Calculated properties

compound, symmetry, system, theory, remark, result
InGaAl2O6, Cm, -, DFT-PBE, -, arithmetic mean of the Voigt and Reuss shear moduli 64.50 GPa; VRH Young's modulus 169.6 GPa
Sn2PbSeTe2, P3m1, -, DFT-PBE, -, computed energy gap between occupied and unoccupied states 0.181 eV
ordered Mo₀.₂₅W₀.₇₅Te₂, Pm, -, DFT-PBE, doubtful: it includes the strain energy of another functional's geometry, formation energy -0.12 eV per atom
ordered InTe₀.₅Se₀.₅, R3m, "2D sheet, thickness of 2 layers", MACE-MPA-0+D3(BJ) (machine-learned potential), -, energy of cleavage 0.23 J/m2
ordered W₀.₅Mo₀.₅Se₂, Pmma, "neutral antisite Mo on the Se sublattice (MoSe) (next to 2 Mo and 1 W), pure-element reservoirs, 24-atom supercell", rVV10, -, energy of formation 4.74 eV
cubic boron arsenide, -, "(110) slab, 11.8 Å thick", DFT (r2SCAN), -, electron affinity 4.89 eV
GaRu₃, I4/mmm, "(100) slab, 5.6 Å thick", DFT-PBEsol, -, E_surf 2.76 J/m2
ordered GaSe₀.₅S₀.₅, R3m, "2D sheet, thickness 1 layer", PBE+D3(BJ), -, computed bandgap 2.24 eV
ordered Al₀.₅Ga₀.₅As, Cm, "(010) slab, 11.9 Å thick", DFT (r2SCAN), doubtful: it includes the strain energy of another functional's geometry, E_surf 0.71 J/m2
ordered Ge₀.₅Si₀.₅O₂, P4̄2₁m, "(100) slab, 8.7 Å thick", DFT-PBE, -, E_surf 0.81 J/m2
ordered Sc₀.₅Al₀.₅N, I4₁/amd, "(001) slab, 8.3 Å thick", BLYP, doubtful: it includes the strain energy of another functional's geometry, E_surf 0.95 J/m2
Mn₂CaPAs, P3m1, -, MACE-MPA-0 (machine-learned potential), -, elastic stiffness c44 50.83 GPa; ν_VRH 0.252; longitudinal wave velocity of the polycrystalline aggregate 4.847 km s⁻¹; aggregate shear-wave velocity VS 2.790 km s⁻¹; θD from the mean sound velocity 351.7 K
Hf3Ti2N5, R-3m, -, r²SCAN+SOC, -, electronic density of states near the Fermi level (within about 0.4 eV) 0.353 states/eV per atom
strontium subnitride, R3̄m, "(112̄0) slab, 3.9 Å thick", DFT-PBE, -, workfunction 1.87 eV
AlInScN₃, P3m1, "(112̄0) slab, 9.4 Å thick", PET-MAD-S 1.6 (machine-learned potential), -, E_surf 2.28 J/m2
Bi2Sb2Se3Te3, Cm, -, PET-MAD-S 1.6 (machine-learned potential), -, cell volume per atom 33.0 Å³ per atom
ordered TiSi₀.₅Sn₀.₅, Pmn2₁, -, PET-MAD-S 1.6 (machine-learned potential), -, formation energy -0.41 eV per atom
CsIO3, R3m, "neutral O interstitial, 35-atom cell, from the pure elements", r²SCAN+D3(BJ)-ATM, doubtful: it includes the strain energy of another functional's geometry, energy of formation 1.62 eV
W₂Al, Fmmm, -, PET-OMAD-S (machine-learned potential), -, cell volume per atom 15.3 Å³ per atom
AlAgRbKF₆, F4̄3m, -, DFT (LDA), doubtful, direction-averaged hole mass mh (harmonic mean) 5.376 m0; maximum phonon frequency at Γ (simulation cell) 587.5 cm⁻¹
HgCd₅S₆, Pm, "neutral vacant S site (VS) (site 3 of 6), pure-element reservoirs, 24-atom supercell", DFT-PBEsol, -, energy of formation 1.97 eV
zirconium diselenide, P2₁/c, "(100) slab, 19.2 Å thick", DFT-PBEsol, -, mean NN distance 2.610 Å; height difference between the highest and lowest nuclei in the film 17.47 Å; smallest interatomic separation 2.508 Å
PtPdGeSi, Pmn21, "(100) surface, 3.6 Å film", DFT-PBEsol, -, electronic density of states near the Fermi level (within about 0.2 eV) 0.583 states/eV per atom
AlGaNAs, Pmc2₁, "O substituting for N (ON), 25% O doping", revTPSS, -, electronic density of states near the Fermi level (within about 0.4 eV) 0.133 states/eV per atom